| Formula | Space group | Case | Functional | Remark | Result |
|---|---|---|---|---|---|
| Si2Cl6* dissociation into SiCl2SiCl3* and Cl* on the Si-terminated (112) surface of tetragonal MoSi2 with 19.4 preadsorbed Mo atoms per nm² | - | 1.24 nm² surface supercell | optB88-vdW//rev-vdW-DF2 | the same calculation in rev-vdW-DF2 missed its lab check on clean surfaces' barriers; no saddle, as the path falls straight to the products; a reactant or product has no intact minimum; further bonds break past the saddle | highest energy on the proposed pathway, relative to the vapour-phase reactant -2.09 eV |
| cubic NaCl | Fm-3m, cubic | stretched along [111], otherwise unconstrained | RPBE | past the first instability in r2SCAN | true stress at 37.5% tensile strain 9.16 GPa; true stress at 40% tensile strain 9.36 GPa; true stress at 42.5% tensile strain 9.50 GPa; true stress at 45% tensile strain 9.60 GPa; true stress at 47.5% tensile strain 9.64 GPa; true stress at 50% tensile strain 9.63 GPa |
| missing oxygen atom with 2 added fluorine atoms near the Ge(001)/GeO2 interface | - | z = 0.4 Å into amorphous GeO2, with z = 0 at interface 1 | HSE | one site in one model; not checked against measurements | binding energy (positive if bound) relative to 2 separate atoms of interstitial F 4.5 Å into the amorphous GeO2 (Fermi level at the VBM of Ge) 3.16 eV; binding energy (positive if bound) relative to 2 separate atoms of interstitial F 4.5 Å into the amorphous GeO2 (Fermi level at mid-gap of Ge) 2.50 eV; binding energy (positive if bound) relative to 2 separate atoms of interstitial F 4.5 Å into the amorphous GeO2 (Fermi level at the CBM of Ge) 1.83 eV |
| B1 MgO | - | pair made of substitutional titanium on the magnesium site and substitutional lithium on the magnesium site, most stable geometry for each charge state | DD-r2SCAN | not checked against measurements | relaxation volume in charge state -1 with the Fermi level at the valence band maximum 4.3 Å³; relaxation volume for q = -1, E_F at the CBM -6.1 Å³ |
| tetragonal WSi2 | I4/mmm, tetragonal | Cl bound to the W vacancy, Cl adjacent to 5 Si, relative to the defect-free crystal and gas-phase Cl2, pure W as reservoir for the removed W | r2SCAN+rVV10 on rescaled r2SCAN geometries | not checked against measurements; vacancy energies converge slowly with the cell's size in this crystal | heat of solution without zero-point correction 5.90 eV; energy of dissolution (r2SCAN ZPVE included) 5.93 eV |
| amorphous SiO2 with a surface OH density of 4.1 nm⁻² | - | band of the Si-O stretch of O bonded to C and Si (mixed with the C-C stretch of CH3 bonded to C; one mode per cell) at the reacting site after the step O-H* + SiMe3(OEt) → O-SiMe2(OEt)* + CH4, 1.5 nm² supercell | r2SCAN+rVV10 | such values missed their lab check in r2SCAN+rVV10; one small patch, and a learned potential made the glass; the product may have lower forms | wave number (harmonic) 947 cm⁻¹ |
| ZB GaAs | - | pair made of a gallium antisite on the arsenic site and an arsenic antisite on the gallium site, charge +1, spin 1/2, about Cs symmetry, nucleus: Ga with 1 Ga at 2.39 Å and 3 As at 2.45 to 2.47 Å, 2.39 Å from the atom with the most spin | r2SCAN on HSE06 geometries | probably depends on the cell's size; sensitive to the k-mesh | Voronoi spin population of the atom 0.000 electrons |
| clean 2×1 two-atomic-layer Ge film on Si(001) | - | reaction SiH3CH3(g) → SiH2CH3* + H* (dissociative adsorption) at the two atoms of one dimer (bare Ge and bare Ge), surface cell area 2.36 nm² | r2SCAN+rVV10 | this method missed its lab check on barriers; a lower path may exist | activation barrier from the adsorbed state 0.64 eV; E_TS − E(separated reactants) 0.15 eV; E_a,rev 1.75 eV; overall barrier height, largest energy difference between any state and a later, higher one 0.64 eV |
| amorphous gallium zinc oxide with an atomic Ga:Zn ratio of 1:1 | - | O atom (bonded to 1 Ga and 2 Zn; 3.38 Å from the defect) at an O vacancy (charge +2; the missing O was bonded to 4 Zn; nearest metals Zn at 1.8 Å, Zn at 2.1 Å, Zn at 2.4 Å, Zn at 2.5 Å and Ga at 3.0 Å) | LAK on r2SCAN geometries | such values missed their lab check; a learned potential made the glass | C_Q (e²qQ/h) of ¹⁷O 5.07 MHz |
| amorphous multicomponent oxide with In, Ga and Zn cations in a mole ratio of 2:3:1 | - | O atom (neighbours Ga at 1.91 Å (which has 4 O), Ga at 2.12 Å (4 O), In at 2.15 Å (5 O), In at 2.57 Å (6 O); 2.4 Å from the defect) at an O vacancy (charge 0; the missing O was bonded to 2 In and 2 Ga; nearest metals In at 1.9 Å, Ga at 1.9 Å, Ga at 2.4 Å, In at 2.4 Å and In at 3.6 Å) | HSE06 ΔSCF on r2SCAN geometries | not checked against measurements; a learned potential made the glass | E_B(O 1s) − ⟨E_B(O 1s, defect-free film)⟩ 0.22 eV |
| monoclinic HfO2 | P21/c, monoclinic | pair made of an oxygen-site vacancy and substitutional calcium on the hafnium site, charge +1, spin 1/2, on the O site with 3 Hf at a mean 2.08 Å, about C1 symmetry, nucleus: O with 4 Hf at 2.14 to 2.24 Å, 2.71 Å from the atom with the most spin | DD-PBE0 on HSE06 geometries | this charge is never the stable one | isotropic ¹⁷O hyperfine constant A_iso -4.05 MHz; electron–nuclear dipolar coupling constant T for ¹⁷O (A∥ = A_iso + 2T) -4.03 MHz; electric quadrupole interaction constant eQV_zz/h of O-17 -0.82 MHz; Voronoi spin population of the atom 0.020 electrons |
| product complex (PC) for the ligand exchange NiCl2(g) + SiH2I2(g) → NiClI(g) + SiH2ClI(g) | - | multiplicity = 3 | PBE0-D3(BJ)//ωB97X-D3(BJ) | not checked against measurements | 298 K enthalpy referenced to the isolated reactants -80.1 kJ/mol |
| AlSb (F-43m) with Zn on 3.12% of the Al sites (5.4×10²⁰ cm⁻³) | - | periodic array of neutral dopants, at the undoped r2SCAN+rVV10 lattice, no spin-orbit coupling | HSE06 on r2SCAN geometries | this method missed its lab check | calculated E_g(doped) − E_g(undoped), taken between host-like band edges -0.052 eV |
| theta-Al2O3 | - | pair made of an oxygen-site vacancy and substitutional magnesium on the aluminum site, charge 0, spin 1/2, on the O site with 3 Al at a mean 1.83 Å and the Al site with 6 O at a mean 1.93 Å, about C1 symmetry, nucleus: Al with 5 O at 1.85 to 1.91 Å, 3.45 Å from the atom with the most spin | r2SCAN on HSE06 geometries | this charge is never the stable one; the isotropic part lacks core polarization | isotropic hyperfine parameter a for ²⁷Al 46.6 MHz; axial part b of the aluminum-27 hyperfine interaction (A∥ = A_iso + 2b) 5.77 MHz |
| Rh in place of one Ru atom 2.1 Å below the Ru(0001) surface | - | - | BEEF-vdW on rescaled rev-vdW-DF2 geometries | the same calculation in rev-vdW-DF2 missed its lab check on pure metals | Rh-for-Ru substitution energy vs. solid rhodium and ruthenium 0.16 eV; energy of segregation from the corresponding site 4.2 Å deep to this site (negative if favorable) 0.19 eV |
| reaction Cu(C2H5)* + H* → Cu* + C2H6* on Al/Cu-terminated θ-CuAl2(101) | - | - | r2SCAN+rVV10//rev-vdW-DF2 | this method puts whole depositions too far uphill | energy of reaction with all species adsorbed separately -0.17 eV |
| vapor-phase ligand metathesis of MoF5 with SiH2I2 giving MoF4I and SiH2FI | - | - | PW6B95-D3(BJ)//ωB97X-D3(BJ) | not checked against measurements | enthalpy of reaction at 298 K -66.5 kJ/mol |
| F + SiH3N(CH3)2 → HF + SiH2N(CH3)2 (abstraction, gas phase) | - | - | CCSD(T)//ωB97X-D3(BJ) | - | enthalpy of reaction at 298 K -192.9 kJ/mol |
| single nickel adatom at an A-type step, with its square microfacet, on Au(111) | - | - | r2SCAN+rVV10 | - | distance to the closest Au atom at the foot of the step 2.50 Å; Bader charge at the step's foot 0.44 e; Hirshfeld spin moment, absolute value, at the step's foot 1.05 Bohr magnetons |
| six-coordinate site of α-AlF3(01-12) | - | reaction Al* + F* + NH3(g) → Al(NH2)* + HF(g) at a top Al atom (originally bonded to 6 F), surface unit cell of 1.92 nm² | RPBE//r2SCAN+rVV10 | not checked against measurements | ΔE_rxn for the ligand-uptake step 0.59 eV |
| rocksalt Al0.75Sc0.25N co-doped with 2.08% Si on the cation sublattice and 2.08% C on the anion sublattice | - | 0 GPa, Al35Sc12SiCN47 quasirandom supercell, single configuration | r2SCAN+rVV10 | - | V/N_cation 18.15 Å³ |
| short-circuited TiN(111)/Al0.67Sc0.33N(0001)/TiN(111) capacitor with a wurtzite film and Ti-terminated electrodes | - | 8 cation planes thick, ordered alloy with zigzag chains of the rarer cation, rock-salt TiN strained to fit the film, abrupt single-domain model, with Nb in place of the metal of the electrode's first plane at its top interface, at the top electrode | TASK on r2SCAN+rVV10 geometries | the same calculation in r2SCAN+rVV10 missed its lab check; the electrode is strained by up to 5.6%; includes any change in the interface's bonding | n-type SBH difference between polarization states (away from minus toward the electrode) -0.96 eV |
| Ga2O3 in the amorphous phase | - | O atom (bonded to 3 Ga; 3.00 Å from the defect) at an O vacancy (charge 0; the missing O was bonded to 3 Ga; nearest metals Ga at 1.6 Å, Ga at 1.7 Å, Ga at 1.8 Å, Ga at 3.2 Å and Ga at 3.4 Å) | HSE06 on r2SCAN geometries | such values missed their lab check; a learned potential made the glass | C_Q (e²qQ/h) of ¹⁷O 6.40 MHz |
| Al2SbAs | P-4m2 | W on Al's site, an ordered alloy | DD-RSH-CAM | - | luminescence band width at 300 K for capture of a hole by the defect with charge 0 0.27 eV |
| p(2×2) buckled-dimer reconstruction of clean Ge(100) | - | band of the antisymmetric C-H stretch of CH3 bonded to N (the lower in wavenumber of 2 such; 2 modes per cell) at the reacting site after the step Hf(NMe2)4 → Hf(NMe2)3* + NMe2*, 1.3 nm² supercell | GGA-PBEsol | another conformer than in r2SCAN+rVV10; the product may have lower forms | intensity-weighted band center in the harmonic approximation 2906 cm⁻¹ |
| 4H-SiC(0001) surface with 1 ML OH (one per outermost Si atom) | - | ordered monolayer of the aminosilane C12H29NSi (O-H* + R-SiMe2(NMe2) → O-SiMe2R* + HNMe2, R = octyl) | rev-vdW-DF2 | this kind of calculation missed its lab check; on the hexagonally stacked one of this polytype's two terraces | surface coverage that minimizes the energy per molecule (out of 2.04, 2.44 and 3.05) 2.04 molecules/nm² |
| amorphous InGaZnO4 of low density (4.75 g/cm³) | - | nearest metal to an H on metal at an O vacancy holding two H (charge 0) | HSE06 on r2SCAN geometries | such values missed their lab check; a learned potential made the glass; some sites include a lasting rearrangement of the glass | mean absolute ⁶⁷Zn quadrupolar coupling constant C_Q over 6 sites where that atom is Zn 21.0 MHz; lower end of the range of ⁶⁷Zn C_Q magnitudes across 6 sites occupied by zinc 8.8 MHz; highest absolute value of C_Q(⁶⁷Zn) across 6 Zn-occupied sites 31.3 MHz; standard deviation (1σ) of the magnitude of the ⁶⁷Zn quadrupolar coupling constant C_Q over 6 Zn sites 8.2 MHz; mean abs(C_Q) of ⁷¹Ga for 8 sites with Ga as that atom 20.1 MHz; smallest absolute ⁷¹Ga NQCC (C_Q) across 8 sites where that atom is Ga 5.4 MHz |
| the reaction cyclo[C(CHO)CHCHCHCH]* → cyclo[C(CO)CHCHCHCH]* + H* on Ir(100) | - | - | rev-vdW-DF2 | this method missed its lab check | activation energy from the adsorbed reactant 0.66 eV |
| O vacancy near the interface of amorphous Al2O3 on monolayer MoS2 | - | 3.8 Å from interface 2 in a-Al2O3, coordinated by 3 Al | HSE06+D3(BJ) | one site in one model | total spin magnetization in charge state +2 0.00 Bohr magnetons; shortest distance between Al atoms on opposite sides of the vacancy, charge state +2 3.12 Å |
| tetragonal ordered Mg0.5Zn0.5Se | P-4m2, tetragonal | substitutional rhodium on the zinc site, ordered alloy | r2SCAN+rVV10 | the spin is unsure | on-site magnetic moment of Rh in the 0 charge state, integrated over the PAW sphere 1.91 Bohr magnetons; on-site magnetic moment of Rh in the -1 charge state, integrated over the PAW sphere 1.44 Bohr magnetons |
| initially bare Si(100), with buckled dimers (p(2×2)), after adding 10.2 Cl per nm² | - | one impact of a neutral 35 eV Ar atom, incident along the normal, aimed at a point 0.1 Å from the highest Si atom, on a line that passes 1.85 Å from Cl 1.0 Å above the top and 0.10 Å from Si at the top, slab at 0 K, depths below the host's highest atom, negative above it | r2SCAN molecular dynamics | one trajectory, not a mean | total kinetic energy of the slab atoms after 1 fs 0.00 eV; total kinetic energy of the slab atoms after 6 fs 0.00 eV; total kinetic energy of the slab atoms after 11 fs 0.01 eV; total kinetic energy of the slab atoms after 16.2 fs 0.14 eV; total kinetic energy of the slab atoms after 22 fs 1.72 eV; total kinetic energy of the slab atoms after 26.4 fs 8.98 eV |
| adsorption structure of CF4 on bare, non-hydroxylated β-Si3N4(0001) | - | associative (non-dissociative) adsorption at 0.67 nm⁻² | HSE06-D3//r2SCAN+rVV10 | not checked against measurements; the surface is metastable, as it has a lower form; at best metastable, as a reacted form is lower in r2SCAN+rVV10 | E_slab+ads − E_slab − E_ads,free -0.27 eV |